{"compound": "ZrSi₂ (zirconium silicide)", "space_group": "#63", "system": "niobium diffusion by exchange with a vacancy, Zr-site substitution with a V_Zr partner, c < a < b setting", "method": "r²SCAN", "Bader charge of Nb (in the lowest state) [e]": 0.98, "magnetic moment of Nb (in the lowest state) [μB]": 0, "relaxation volume (in the lowest state) [Å³]": -14.3, "shortest Nb-Si distance (in the lowest state) [Å]": 2.62}
{"compound": "TiSi (titanium silicide)", "space_group": "#62", "system": "niobium diffusion by exchange with a vacancy, on the Ti site, paired with a V_Ti, axes b < c < a", "method": "r²SCAN", "Bader charge of Nb (in the lowest state) [e]": 0.86, "magnetic moment of Nb (in the lowest state) [μB]": 0, "relaxation volume (in the lowest state) [Å³]": -1.2, "shortest Nb-Si distance (in the lowest state) [Å]": 2.58, "shortest Nb-Ti distance (in the lowest state) [Å]": 3.21}
{"compound": "single Nb atom on free-standing ML 1T-ZrS₂ with a top-bottom S vacancy pair at the shortest possible separation", "system": "where the adatom comes to rest", "method": "r²SCAN+rVV10", "Bader charge of Nb [e]": 0.81, "Hirshfeld moment of Nb [μB]": 0.10, "net spin moment [μB]": 1, "shortest Nb-S distance [Å]": 2.35, "shortest Nb-Zr distance [Å]": 2.92}
{"compound": "niobium interstitial in amorphous Ir₄₅Ta₅₅", "system": "initially placed in the largest voids and relaxed, averaged over sites", "method": "r²SCAN", "remark": "a learned potential made the glass", "Bader charge of Nb (at the easiest hop's saddle) [e]": 0.74, "Bader volume of Nb (at the easiest hop's saddle) [Å³]": 14.9, "magnetic moment of Nb (at the easiest hop's saddle) [μB]": 0, "distance from Nb to its nearest atom (at the easiest hop's saddle) [Å]": 2.54}
{"compound": "niobium interstitial in amorphous W₃₆Si₁₄N₅₀", "system": "initially placed in the largest voids and relaxed, averaged over sites", "method": "r²SCAN", "remark": "a learned potential made the glass", "Bader charge of Nb (at rest) [e]": 1.81, "Bader volume of Nb (at rest) [Å³]": 13.1, "magnetic moment of Nb (at rest) [μB]": 0, "distance from Nb to its nearest atom (at rest) [Å]": 2.04}